Calculated properties

tetragonal CdLiRbSe2 in I-4m2, #119 by LDA (remark: without LO-TO splitting) → highest-frequency Γ mode without LO–TO splitting 346 cm^-1